First-principles data

OH on the Al/Rh-terminated (110) surface of RhAl at an initial AlCl coverage of 3.0 nm⁻² (1.01 nm² cell) was studied in rev-vdW-DF2 (remark: the search may have missed a lower arrangement of the layer), where its shortest bond from adsorbate O to surface Al equals 1.79 Å and its O-H bond length within the adsorbate equals 0.97 Å.
Al(acac)I2 adsorbed on Al/Cu-terminated η2-CuAl(001) (axes b < c < a) (acac: acetylacetonate) was studied in rev-vdW-DF2 (remark: some starts fell apart, so it may be short-lived), where its shortest bond from adsorbate O to surface Al equals 1.90 Å, its shortest bond from adsorbate C to surface Al equals 2.14 Å, its shortest bond from adsorbate I to surface Al equals 2.88 Å, its longest C-C bond length within the adsorbate equals 1.52 Å, its Al-O bond length within the adsorbate equals 1.82 Å and its longest C-O bond length within the adsorbate equals 1.52 Å.